## rock salt ZnO with Na on 8.33% of the cation sites and Ga on 8.33% of the cation sites, stress-free, one quasi-random Zn40Na4Ga4O48 cell
LDA results
remark: not checked against measurements
cell length a: 4.225 Å

## Zn4SeS3 (space group P-43m), H on Se's site, an ordered alloy
r2SCAN with HSE06 band edges results
remark: the host's gap may be too narrow; this method missed its lab check
(+/-) defect level above the top of the valence band: 2.23 eV
(+/-) defect level below the bottom of the conduction band: 0.80 eV

## 2H-AlN, complex of a substitutional Hf impurity at the Al site and a substitutional Y impurity at the Al site, charge -1, spin 1, about Cs symmetry, nucleus: Al with 4 N at 1.86 to 1.93 Å, 3.05 Å from the atom with the most spin
HSE06 results
remark: the isotropic part lacks core polarization
isotropic hyperfine parameter a for ²⁷Al: 17.0 MHz
²⁷Al anisotropic hyperfine constant b (A∥ = a + 2b): 0.65 MHz

## O-covered W(110) (0.50 ML, threefold sites, 2×1), surface W atom (bonded to O and 10 W, and to N of the adsorbate; 1.1 Å below the adsorbate-free surface's top heavy atom) beside the adsorbed product of the step NH3 → NH2* + H* (NH3 dissociates at a bond to H), adsorbed at a surface density of 0.88 × 10¹⁴ per cm²
PBEsol ΔSCF on r2SCAN+rVV10 geometries results
remark: its lab check passed, but had no case like this; the product may have lower forms
W 4f7/2 core-level binding energy relative to EF (calibrated against one experimental peak): 31.66 eV
W 4f7/2 CLS relative to the substrate component: 0.27 eV

## amorphous InGaZnO₄ surface carrying 6.9 × 10¹⁴ OH/cm², band of the bend of OH bonded to Ga (one mode per cell) at the reacting site before the step O-H* + SiH3(NiPr2) → O-SiH3* + HNiPr2, cell covering 1.2 square nanometres
r2SCAN+rVV10 results
remark: such values missed their lab check in r2SCAN+rVV10; one small patch, and a learned potential made the glass
wave number (harmonic): 985 1/cm
ω_harm (D in place of H): 731 1/cm

## CTa₂ (space group P-3m1, no. 164), O interstitial, most stable position, O coordination: 4 Ta
r2SCAN results
remark: rough, from a coarse k-mesh
V_rel: 7.5 Å³

## reaction Ru(C6H6)(chd)* → Ru(cyclo[CH2CHCHCHCHCH])(C6H6)* + H* on Al/Ru-terminated RuAl(110), chd: 1,3-cyclohexadiene
harmonic transition-state theory on rev-vdW-DF2 results
remark: this method missed its lab check on barriers; an adsorbate's ring lies on the surface, and has nearly left its metal; the barrier may be too low, as DFT didn't follow the whole path
log10(k_rev/s⁻¹) at 300 °C, per site at unit coverages: -8.7

## bare (1-102)-oriented α-Al₂O₃ substrate, ordered monolayer of the carboxylic acid C11H5F17O2 (R-COOH → RCOO* + H*, R = 1H,1H,2H,2H-perfluorodecyl, H* on a surface anion), grafting density 2.05 molecules/nm², 1 per simulation cell
BEEF-vdW on rev-vdW-DF2 geometries results
remark: not checked against measurements
reaction energy per molecule relative to the uncoated surface and gas-phase molecules (negative = favorable): -3.30 eV

## GaAlSb2 (space group P-4m2), Re on Ga's site, an ordered alloy
DD-RSH-CAM results
most positive stable charge state: 1 e

## amorphous In-Zn oxide (In:Zn = 2:1), O atom (bonded to 3 In and 1 Zn; 3.38 Å from the defect) at interstitial H (charge +1; as a hydroxyl; nearest metals Zn at 2.5 Å, In at 2.6 Å, In at 2.7 Å, In at 3.1 Å and Zn at 3.1 Å)
LAK on r2SCAN geometries results
remark: such values missed their lab check; a learned potential made the glass; includes a lasting rearrangement of the glass
NQCC C_Q for ¹⁷O: 2.56 MHz

## NH₂N_ads on rhodium (100)
rev-vdW-DF2 results
remark: this method missed its lab check
formation energy relative to NH₃(g) and H₂(g): 0.87 eV

## VSi2 (space group P6222), antisite disorder, long-range order parameter 0.76, where 1 is ordered and 0 random, begun with parallel moments, atoms at rest, averaged over directions
r2SCAN + Kubo-Greenwood on PBEsol geometries results
remark: not checked against measurements; the host has few or slow carriers, so it may be off severalfold; this functional tends to overestimate metals' moments
spin-resolved residual resistivity for spin aligned with the starting magnetization: 440 micro-ohm cm
spin-down residual resistivity (spin antiparallel to the initial moments): 420 micro-ohm cm

## clean aluminum (111) surface, reaction TaCl5 → TaCl4* + Cl* (dissociative adsorption), cell cross-section 1.10 nm² parallel to the surface
rev-vdW-DF2//r2SCAN+rVV10 results
remark: r2SCAN+rVV10 missed its lab check on barriers
activation barrier from the adsorbed state: 0.12 eV
transition-state energy relative to the separated reactants: -1.27 eV
barrier for the reverse reaction: 0.42 eV
overall energy barrier (largest rise from any state to a later one): 0.12 eV

## 4H-CSi, complex of a substitutional P impurity at the C site and interstitial C, k-type C site, M = 1 μB (q = +2), M = 0 μB (q = +1), metastable structure at q = +1
DD-r2SCAN results
remark: the pair isn't bound at some charges; other motions may carry the capture; such barriers missed their lab check, and real ones can be far lower
Marcus barrier height for electron trapping at the defect with charge +2: 1.15 eV

## bimolecular gas-phase exchange W(CH₃)₃Br₂ + Al(CH₃)₃ → W(CH₃)₄Br + Al(CH₃)₂Br
transition-state theory with Eckart tunneling on PW6B95-D3(BJ)//ωB97X-D3(BJ) results
remark: not checked against measurements; overstated, as the saddle lies below the reactants; strong spin-orbit coupling is left out
log10 of the bimolecular rate constant in cm³/(molecule·s) at 100 °C (high-pressure limit): -14.1
log10 of the bimolecular rate constant in cm³/(molecule·s) at 200 °C (high-pressure limit): -14.3
log10 of the bimolecular rate constant in cm³/(molecule·s) at 300 °C (high-pressure limit): -14.4
log10 of the bimolecular rate constant in cm³/(molecule·s) at 400 °C (high-pressure limit): -14.4

## bare Mo(100) following hydrogen adsorption, 7.6 × 10¹⁴ cm⁻² H added, reaction H(g) → H(surface), simulation cell with a 0.79 nm² cross-section parallel to the surface
rev-vdW-DF2//r2SCAN+rVV10 results
remark: r2SCAN+rVV10 missed its lab check; r2SCAN+rVV10's magnetism here may be an artefact
average reaction energy from zero to this coverage: -3.08 eV